Computed values

At the level of a mean-field microkinetic model on RPBE//rev-vdW-DF2 (worse than guessing on published processes), the Ir(C2H4)2(acac)/HCOOH thermal ALD process for Ir on Ir(100) (doses: 10 Pa for 2 s then 100 Pa for 10 s, with 5 s purges, acac: acetylacetonate) (remark: this model missed its lab check; the precursor already loosens a ligand as it lands; the model has no sink for the precursor's carbon, so any that stays limits growth; self-limited growth) shows a net Ir growth per cycle (300 °C) of 0.39 atoms/nm² and a net Ir growth per cycle (400 °C) of 0.56 atoms/nm².